Computed values

formula & space group & system & functional & result \\
\hline
tetragonal AlCu$_2$Ti & P4mm & V$_\text{Al}^{×}$ (site 2 of 3), 48-atom cell & DFT-PBEsol & density of states within about 0.4 eV of the Fermi level 0.479 states/eV per atom \\
tetragonal MgLi$_3$La$_6$Sr$_2$ & I4mm & - & DFT-r2SCAN & density of states within about 0.4 eV of the Fermi level 1.408 states/eV per atom; energy of mixing from SrLa3Mg2 and SrLa3Li2 in the P4/mmm structure 0.830 meV/atom \\
Ta2W3C5 & Cm & V substituting for W (site 2 of 2), 1 in 9 & DFT-PBEsol & density of states within about 0.4 eV of the Fermi level 0.548 states/eV per atom \\
trigonal Pt$_2$TiS$_2$Se$_4$ & P$\bar{3}$m1 & - & rVV10 & density of states within about 0.4 eV of the Fermi level 0.404 states/eV per atom \\
cubic Cu$_3$Ti$_3$O & Fd$\bar{3}$m & Cl$_\text{O}$, 1 in 4 & DFT-r2SCAN & density of states within about 0.4 eV of the Fermi level 0.872 states/eV per atom \\
tetragonal Cr$_4$Mo$_5$ & I4/mmm & W$_\text{Mo}$ (14-fold site), 6.67% W & DFT-HSE06 & density of states within about 0.4 eV of the Fermi level 0.461 states/eV per atom \\
rhombohedral Ga$_4$Cu$_2$NiSr & R$\bar{3}$m & Zn$_\text{Ni}$, 1 in 4 & DFT-HSE06 & density of states within about 0.4 eV of the Fermi level 0.269 states/eV per atom \\
Sc8Bi3AsTe4 & R-3m & - & DFT (LDA) & density of states within about 0.4 eV of the Fermi level 0.547 states/eV per atom \\